First-principles data

| crystal | space group | case | method | result | expt. |
|---|---|---|---|---|---|
| cubic Ca-Al-La compound CaAl2La | No. 225 | - | r2SCAN | compression modulus 46 GPa | - |
| monoclinic strontium titanium oxide (SrTiO3) | No. 11 | -3% uniaxial strain along [001] | HISS | theoretical energy band gap 6.62 eV | unstrained SrTiO3 (perovskite, Pm-3m): band gap = 3.1 eV (indirect) |